Simulation summary

(10-10) La6InSn2 surface (P-62m), 7.5 Å thick film / DFT-LDA / work function φ 2.92 eV